{"formula": "NiPdCu8In2", "sg": "Immm", "xc": "r2SCAN", "formation enthalpy [eV/atom]": -0.03}